Computed values

α-cristobalite SiO₂(101) with a single-silanol density of 4.9 nm⁻², band of the antisymmetric C-H stretch of CH3 bonded to Si (6 modes per cell) at the reacting site before the step O-SiMe3* + HfCl4 → O-HfCl3* + SiMe3Cl (earlier: SiMe3(NMe2) binds at O-H and loses NMe2 as HNMe2), 1.6 nm² supercell by rev-vdW-DF2 -> average bond length for the stretching mode 1.103 Å